First-principles data

Within DFT-r2SCAN, RbLiSnCl6 (P312) (at 3 GPa) is found to have a relative volume change of -13.61 %.
TiPtS2Se2 (P-3m1) (under 4.5 GPa) was studied in r2SCAN+D3(BJ), where its relative volume change equals -9.044 %.
Cu2HfP2 (P-3m1) (under 4 GPa) was studied in DFT-r2SCAN, where its relative volume change equals -2.649 %.
MgHf2Au3 (P4/mmm) (under 10 GPa) was studied in DFT-r2SCAN, where its relative volume change equals -6.956 %.
Within DFT-r2SCAN, Nb2Ru (P-3m1) (under 2 GPa) is found to have a relative volume change of -0.852 %.
Within DFT-r2SCAN, Au2CuSbSe4 (I-42m) (under 1.5 GPa) is found to have a relative volume change of -2.239 %.
Within DFT-r2SCAN, Mg2CdZnO4 (P-4m2) (at 2 GPa) is found to have a relative volume change of -1.515 %.
Within DFT-r2SCAN, ZnHfN2 (P3m1) (under 10 GPa) is found to have a relative volume change of -4.351 %.
Within DFT-r2SCAN, BSi2P (I-42d) (under 8 GPa) is found to have a relative volume change of -5.506 %.
GaBNP (P3m1) (under 8 GPa) was studied in DFT-r2SCAN, where its relative volume change equals -4.183 %.
Within DFT-r2SCAN, PdAuIn2 (P4/mmm) (at 15 GPa) is found to have a relative volume change of -9.910 %.
wurtzite BeTe (under 1 GPa) was studied in DFT-r2SCAN, where its relative volume change equals -1.614 %.
Within DFT-r2SCAN, alpha-quartz SiO2 (P3221) (under 12 GPa) is found to have a relative volume change of -17.25 %.
Within r2SCAN+rVV10, Zr3S4Te2 (P-3m1) (under 6 GPa) is found to have a relative volume change of -11.86 %.
ScAgO2 (P63/mmc) (under 16 GPa) was studied in DFT-r2SCAN, where its relative volume change equals -9.428 %.
Al2PAs (P-4m2) (under 1 GPa) was studied in DFT-r2SCAN, where its relative volume change equals -1.161 %.